First-principles data

1. Ba₄Zr₃SnO₁₂ (#123), +2% biaxial strain in the (001) plane: GGA-PBEsol (remark: without LO-TO splitting) highest-frequency Γ mode without LO–TO splitting 746 cm-1